DFT results

- Sc₃Co₂ in C2/m, #12: r2SCAN magnetization M 0.00 μ_B/atom
- Sm₂FeGe₄ in Amm2, #38: PBEsol (remark: 4f moments left out; the magnetic order is undecided) magnetization M 0.00 μ_B/atom
- Fe₂Co₃Si in Cmmm, #65: r2SCAN magnetization M 1.79 μ_B/atom
- WOsBe in Pnma, #62: r2SCAN magnetization M 0.00 μ_B/atom
- Mn5Os3 in Cmmm: r2SCAN magnetization M 0.41 μ_B/atom
- ScMg₂Zn in F4̄3m, #216: r2SCAN magnetization M 0.00 μ_B/atom
- CdSb-type zinc monoarsenide: r2SCAN magnetization M 0.00 μ_B/atom
- MgRh₂Sn in Fm3̄m, #225: r2SCAN magnetization M 0.00 μ_B/atom
- Pr₂NiCoO₆ in P2₁/c, #14: r²SCAN+U (remark: 4f moments left out) magnetization M 0.30 μ_B/atom
- AgCuGa₂Se₄ in I4̄, #82: HSE06 magnetization M 0.00 μ_B/atom
- post-spinel NaMn₂O₄: r2SCAN magnetization M 0.00 μ_B/atom
- V₁₃Rh₃ in Amm2, #38: r2SCAN magnetization M 0.00 μ_B/atom
- LuWO₄ in P1̄, #2: r²SCAN+U magnetization M 0.00 μ_B/atom
- AgNbF6 in R-3: r²SCAN+rVV10 magnetization M 0.00 μ_B/atom
- G-phase Hf₆Co₇Al₁₆: r2SCAN magnetization M 0.22 μ_B/atom
- BaTeO₃ (barium tellurite) in P2₁/m, #11: r²SCAN+rVV10 magnetization M 0.00 μ_B/atom
- verneite (Na₂Ca₃Al₂F₁₄): r2SCAN magnetization M 0.00 μ_B/atom
- hexagonal Mn₃Sn in P6₃/mmc, #194: r2SCAN magnetization M 0.00 μ_B/atom
- LaZnSn in P6₃/mmc, #194: r2SCAN magnetization M 0.00 μ_B/atom
- Hf2TiN3 in P-3m1: r2SCAN magnetization M 0.00 μ_B/atom
- BaCd₂Cl₆ in P3̄1m, #162: r2SCAN magnetization M 0.00 μ_B/atom
- Mn6CoRu in Cmmm: r2SCAN magnetization M 1.11 μ_B/atom
- stannite CuZn₂InSe₄: r2SCAN magnetization M 0.00 μ_B/atom
- La₃Nb₂N₆ in I4/mmm, #139: r2SCAN magnetization M 0.00 μ_B/atom